Computed values

Task: estimate the DFT (PBEsol) result for the (100) surface plane of orthorhombic potassium cuprate(III) (KCuO2) (Cmcm) (t_film = 11.2 Å).
Answer: electron affinity 3.6 eV

Task: estimate the HSE03 result for the (010) surface plane of orthorhombic sodium metagallate (NaGaO2) (Pna21) (t_film = 3.6 Å).
Answer: electron affinity 2.7 eV

Q: What does r2SCAN meta-GGA give for the (11-20) surface of InScO3 (R3m) (6.8 Å film)?
A: The electron affinity is 3.4 eV.

Task: estimate the r2SCAN meta-GGA result for a trigonal SnPb5S4Se2(10-10) slab (P-3m1) (t_film = 7.3 Å).
Answer: electron affinity 4.0 eV

Q: What does EV93 give for an orthorhombic Zn4CdSe4Te(010) slab (Imm2) (t_film = 8.2 Å)?
A: The electron affinity is 3.3 eV.

Q: What does r2SCAN meta-GGA give for a monoclinic BiCa2F(001) slab (P21/c) (t_film = 13.8 Å)?
A: The electron affinity is 2.0 eV.

Q: What does HSE12 give for a two-dimensional crystal of monoclinic ordered MoSe0.5Te1.5 (C2/m) (layer count 1) (remark: doubtful)?
A: The electron affinity is 3.5 eV.

Q: What does HISS give for a K2NiF4-type dipotassium tetrafluorozincate(100) slab (t_film = 10.2 Å)?
A: The electron affinity is 0.9 eV.

Q: What does HSE06 hybrid DFT give for a triclinic KGeTe3(001) slab (P-1) (t_film = 13.0 Å)?
A: The electron affinity is 3.1 eV.

Task: estimate the DFT (PBEsol) result for the (11-20) surface plane of hexagonal caesium nickel bromide (CsNiBr3) (P63/mmc) (t_film = 11.1 Å).
Answer: electron affinity 4.8 eV

Q: What does optPBE-vdW give for a monoclinic Zn4HgS3Te2(010) slab (Cm) (t_film = 8.1 Å)?
A: The electron affinity is 4.1 eV.

Q: What does r2SCAN meta-GGA give for a hexagonal CuYbSb(11-20) slab (P63mc) (t_film = 4.5 Å) (remark: 4f levels left out)?
A: The electron affinity is 3.1 eV.

Task: estimate the rev-vdW-DF2 result for a cubic BiGaZn(110) slab (F-43m) (t_film = 9.3 Å).
Answer: electron affinity 3.9 eV

Q: What does DFT-LDA give for a two-dimensional crystal of monoclinic NbAuS3 (P21/m) (2-layer slab)?
A: The electron affinity is 5.7 eV.

Q: What does HSEsol give for the (100) surface plane of tetragonal magnesium telluride (MgTe) (P42/mnm) (t_film = 15.5 Å)?
A: The electron affinity is 3.5 eV.

Task: estimate the HISS result for the (100) surface plane of monoclinic dilanthanum triselenide (La2Se3) (P21/m) (t_film = 8.2 Å).
Answer: electron affinity 3.6 eV